DFT results

Within vdW-DF-cx, Sc4PtNi2Ga [R-3m] is found to have a density of states within about 0.2 eV of the Fermi level of 0.651 states/eV per atom.

SrPdS2O [Cmcm] was studied in rVV10, where its density of states within about 0.2 eV of the Fermi level equals 0.468 states/eV per atom.

Within MVS, CoPd2Zn [P4mm] ((001) in-plane biaxial strain of +1.5%) is found to have a density of states within about 0.2 eV of the Fermi level of 0.648 states/eV per atom, a mean Fermi velocity of 3.388 10⁵ m/s, a spin polarisation near the Fermi level of -51.96 % and a largest spin moment on one atom of 1.947 μB.

Within DFT (PBEsol), Ni3Au3Ga2 [Pmmm] is found to have a density of states within about 0.2 eV of the Fermi level of 0.469 states/eV per atom, a shear modulus (Hill average) of 46.49 GPa, a Young's modulus (Hill average) of 128.4 GPa, a Poisson's ratio (Hill average) of 0.380, a longitudinal speed of sound in a polycrystal of 4.191 km/s and a transverse speed of sound in a polycrystal of 1.841 km/s.

Within DFT-LDA, Nb3Pt2 [P63/mmc] is found to have a density of states within about 0.2 eV of the Fermi level of 0.933 states/eV per atom.

V2W2C3 [C2/m] was studied in r2SCAN meta-GGA, where its density of states within about 0.2 eV of the Fermi level equals 0.505 states/eV per atom.

Within r2SCAN meta-GGA, V3GaN [Cmcm] is found to have a density of states within about 0.2 eV of the Fermi level of 0.742 states/eV per atom.

ZrTiSe2Te2 [P-3m1] was studied in OFR2, where its density of states within about 0.2 eV of the Fermi level equals 0.472 states/eV per atom.